Calculated properties

Calculations on the (11-2) surface of Hf4NiGe4 (C2/m) (no spin) with PBEsol yield a surface energy of 1.63 J/m2.
With r2SCAN, we obtain for the (113) surface of RaSrAuSi3 (Fmmm) a surface energy of 0.81 J/m2.
With r2SCAN, we obtain for the (102) surface of ThSi (Pnma) a surface energy of 1.28 J/m2.
With r2SCAN, we obtain for a (103)-oriented surface of CePd2Ge2 (I4/mmm, no. 139) a surface energy of 1.04 J/m2.
With r2SCAN, we obtain for a (11-20)-oriented surface of ZnAlPS (R3m, no. 160) a surface energy of 0.79 J/m2.
With r2SCAN, we obtain for a (11-20)-oriented surface of Ta5N6 (P6_3/mcm, no. 193) a surface energy of 2.34 J/m2.
Calculations on a (21-30)-oriented surface of YMgPd (P-62m, no. 189) with r2SCAN yield a surface energy of 1.14 J/m2.
Calculations on a (101)-oriented surface of CuHg2AlS4 (I-4, no. 82) with r2SCAN (remark: perhaps lowered by a distortion) yield a surface energy of 0.48 J/m2.
With r2SCAN+rVV10, we obtain for a (110)-oriented surface of CsPb2I5 (I4/mcm, no. 140) a surface energy of 0.26 J/m2.
With r2SCAN, we obtain for a (010)-oriented surface of C49 zirconium disilicide a surface energy of 1.84 J/m2.
Calculations on a (111)-oriented surface of lutetium oxide (Ia-3, no. 206) with r2SCAN yield a surface energy of 1.17 J/m2.
With r2SCAN, we obtain for a (110)-oriented surface of Ba2Sc2O5 (Ima2, no. 46) a surface energy of 1.03 J/m2.
Calculations on a (11-23)-oriented surface of Nd2Mn4Ir13 (R3m, no. 160) with r2SCAN yield a surface energy of 2.14 J/m2.
Calculations on the (010) surface of Mg40CdZn7N32 (Imm2) with r2SCAN yield a surface energy of 1.30 J/m2.
With r2SCAN, we obtain for a (01-11)-oriented surface of glaserite-type K3YV2O8 a surface energy of 0.57 J/m2.
Calculations on a (02-27)-oriented surface of Ba3In4O9 (R32, no. 155) with r2SCAN yield a surface energy of 0.94 J/m2.